First-principles data

monoclinic Na₃Fe₅O₉ [C2/c] by r²SCAN+U+rVV10 → net magnetic moment 0.0 μB per atom
orthorhombic Pr₂Rh₅Sn₄ [Fmmm] by r2SCAN (remark: 4f moments left out) → net magnetic moment 0.0 μB per atom
W2NCl9 [P21/c] by r²SCAN+rVV10 → net magnetic moment 0.0 μB per atom
Sc8Si7O24(AsO4) [Cm] by r²SCAN0 (remark: the magnetic order is undecided) → net magnetic moment 0.0 μB per atom
triclinic CsPr(CO₃)₂ [P1̄] by r²SCAN+rVV10 (remark: 4f moments left out) → net magnetic moment 0.0 μB per atom
AgCdAlTe3 [Cc] by r²SCAN+rVV10 → net magnetic moment 0.0 μB per atom
orthorhombic Sr₃In₄Pb [Cmcm] by r²SCAN+rVV10 → net magnetic moment 0.0 μB per atom
rhombohedral BaZn(CO₃)₂ [R3] by r2SCAN → net magnetic moment 0.0 μB per atom